Simulation summary

| formula | symmetry | case | theory | remark | surface energy [J/m²] |
|---|---|---|---|---|---|
| Cs2AgCuBr6 | I4/mmm, no. 139 | (100)-oriented surface, film thickness 14.8 Å | r2SCAN | - | 0.2 |
| RuIr2Si2 | P-3m1 | (10-11) surface, 11.4 Å film | HSE06 | doubtful: it includes the strain energy of another functional's geometry | 2.3 |